First-principles data

an O vacancy in amorphous InGaZnO4, mean over samples, Fermi level at the conduction band minimum, against ½O2; HSE06 hybrid DFT (remark: a learned potential made the glass; not checked against measurements); sum of the lowest formation energy and the long-range migration barrier, charge +2 3.53 eV
polar orthorhombic (Pca21) HfO2 with Sc on 9.38% of the cation sites and P on 9.38% of the cation sites, stress-free, one quasi-random Hf26Sc3P3O64 cell, single domain, axis 1 the long one and 3 along the polarization as counted from fluorite; r²SCAN+rVV10 (remark: not checked against measurements); elastic modulus C44 81 GPa; elastic modulus C55 60 GPa; elastic modulus C66 83 GPa
dissociative attachment process e + GeHFCl₂ → F + GeHCl₂⁻ in the gas phase; CCSD(T)//ωB97X-D3(BJ) (remark: not checked against measurements); thermochemical threshold at 0 K 2.35 eV
intermetallic CuAl₂ (I4/mcm, No. 140), vacancies created by randomly removing Cu atoms, concentration 19% on the copper sublattice, 6.2 per 100 sites overall, frozen ions, orientationally averaged; LDA + Kubo-Greenwood on PBEsol geometries (remark: not checked against measurements); electrical resistivity in the T → 0 limit 10.1 uOhm cm; concentration-normalised residual resistivity of the defects 1.6 μΩ cm per % of sites
dissociative attachment process e + SiFClBrI → Cl + SiFBrI⁻ in the gas phase; B2GP-PLYP-D3(BJ)//ωB97X-D3(BJ) (remark: not checked against measurements); thermochemical threshold at 0 K 1.56 eV
isolated Mo⁰–Os⁰ atom pair, zero of energy at infinitely separated atoms, lowest electronic state obtained; scalar-relativistic LDA (remark: not checked against measurements; lacks spin-orbit coupling, which matters here); E_int at R = 1.1 Å 131.1 eV; E_int at R = 1.2 Å 76.40 eV; E_int at R = 1.3 Å 42.49 eV; E_int at R = 1.4 Å 21.66 eV; E_int at R = 1.5 Å 9.031 eV; E_int at R = 1.6 Å 1.556 eV
interstitial O₂ in a-InGaZnO with In:Ga:Zn = 1:3:6, void-adjacent site where it sits as triplet O₂ in charge state 0, neither O bonded to a metal; DD-PBE0 (remark: a learned potential made the glass; not checked against measurements, and a related check on crystals missed; one site in one model); transition level ε(0/-2) measured down from the CBM 1.03 eV; transition level ε(0/-1) measured down from the CBM 1.05 eV; transition level ε(-1/-2) measured down from the CBM 1.02 eV
stack of α-In2Se3-type Ga2Se3 (fourfold side down), α-In2Se3-type Ga2Se3 (fourfold side up) and α-In2Se3-type Ga2Se3 (fourfold side down) (bottom to top) in AbBcA BaCcB CaAbC stacking, stacking sequence read from the bottom up, capital letters denote anions; rev-vdW-DF2 (remark: not checked against measurements); ΔV (electrostatic potential averaged over atomic sites, layer 2 − layer 1, counted from the bottom) 54.7 mV; ΔV (electrostatic potential averaged over atomic sites, layer 3 − layer 2, counted from the bottom) -34.2 mV
gas-phase bond fission of ZrH₂F yielding ZrH₂ + F; CCSD(T)//ωB97X-D3(BJ) (remark: not checked against measurements); bond dissociation energy at 0 K 7.01 eV
Li₂AgGe (lithium silver germanide) (R3̄m, No. 166), crystal structure from r2SCAN; r²SCAN + Boltzmann transport with a constant mean free path (remark: not checked against measurements); transverse orbital magnetoresistance Δρ/ρ at Bλ = 100 T nm (averaged over three axes) 1.7 %; transverse orbital magnetoresistance Δρ/ρ at Bλ = 1000 T nm (averaged over three axes) 56 %; orbital magnetoresistance with field parallel to current (average of three axes, B times mean free path = 100 T nm) 1.3 %; orbital magnetoresistance with field parallel to current (average of three axes, B times mean free path = 1000 T nm) 20 %
surface reaction Si₂H₆_ads + Cl_ads → SiH₃SiH₂_ads + HCl_ads on Si-terminated tetragonal MoSi₂(112); harmonic transition-state theory on RPBE//rev-vdW-DF2; log10 of the forward rate constant in site⁻¹ s⁻¹ at 200 °C and unit coverages -4.3; log10 of the forward rate constant in site⁻¹ s⁻¹ at 300 °C and unit coverages -1.5; log10 of the forward rate constant in site⁻¹ s⁻¹ at 400 °C and unit coverages 0.6; log10 of the reverse reaction rate per site in s⁻¹ at unit coverages and 300 °C 3.0
β-Si3N4 (P63/m), interstitial H next to interstitial O, net spin 1 μB at charge 0 and 0 μB at charge -1, in a metastable form at charge 0; DD-r²SCAN (remark: one charge is never the lowest (negative U); from an extrapolated curve; such values missed their lab check); reorganisation energy λ for q = 0, starting at the q = -1 equilibrium geometry 1.50 eV; Huang–Rhys S of the final charge state 0 after a vertical transition at the geometry of charge state -1 31